DFT results

Compound & Symmetry & Functional & Result & experiment \\
\hline
V5Ru4Pt & P4/mmm & DFT-r2SCAN & mean Bader basin volume (V) 9.6 Å³; mean Bader basin volume (Ru) 17.4 Å³; mean Bader basin volume (Pt) 20.5 Å³ & - \\
Rh$_{6}$NiMo$_{5}$ & Immm, No. 71 & DFT-r2SCAN & resistivity times mean free path along worst axis 18.5 ×10⁻¹⁶ Ω m² & - \\
LN-type zinc metastannate & - & DFT-r2SCAN & electrons per atom (filled shells, Zn 3d) 10; band centre from the valence band top (filled shells, Zn 3d) -4.13 eV; electrons per atom (filled shells, Sn 5s) 0.6; band centre from the valence band top (filled shells, Sn 5s) -6.54 eV; electrons per atom (filled shells, Sn 5p) 0.9; band centre from the valence band top (filled shells, Sn 5p) -4.08 eV & - \\
CsCl-type RbI & Pm-3m & DFT-HSE06 & calculated least direct gap 4.83 eV; calculated band gap with spin-orbit coupling 4.47 eV; calculated least direct gap with spin-orbit coupling 4.47 eV & RbI (Fm-3m): band gap 6.37 eV; RbI (NaCl structure, Fm-3m): band gap 6.15 eV \\